Simulation summary

Crystal	System	Method	Remark	Core-level Ru 3d5/2 binding energy (from the Fermi level, calibrated to one measured line) [eV]	Core-level Ru 3d5/2 binding-energy shift (relative to the substrate's own line) [eV]	Initial-state part of the Ru 3d5/2 shift (relative to the substrate's own line) [eV]	Final-state (screening) part of the Ru 3d5/2 shift (relative to the substrate's own line) [eV]
bare Ru(0001)	surface Ru atom (bonded to 9 Ru, and to I of the adsorbate; level with the adsorbate-free surface's top heavy atom; one of 8 alike) beside intact adsorbed TiI4, coverage 0.99 per nm²	r²SCAN ΔSCF on r²SCAN+rVV10 geometries	its lab check passed, but had no case like this; partly dissociated, with a bond stretched by over 18%; at best metastable, as a reacted form is lower	279.63	-0.36	-0.31	-0.05